Computed values

Q: What does r2SCAN+SOC give for Ga1 Ir2 Si1 Y1 (space group P4/nmm, No. 129)?
A: The mean atomic volume is 17 A^3/atom.